Simulation summary

anatase (TiO2), N_O, charge +2, spin 1/2, about Cs symmetry, nucleus: Ti with 5 O at 1.84 to 2.09 Å and 1 N at 1.97 Å, 1.97 Å from the atom with the most spin by PBEsol on HSE06 geometries (remark: this charge is never the stable one) → ⁴⁷Ti Fermi contact term a_iso 3.70 MHz, axial component of the ⁴⁷Ti hyperfine tensor, (A∥ − a_iso)/2 0.22 MHz, quadrupole coupling constant eQV_zz/h for titanium-47 30.9 MHz, N↑ − N↓ in the atom's Voronoi cell -0.012 electrons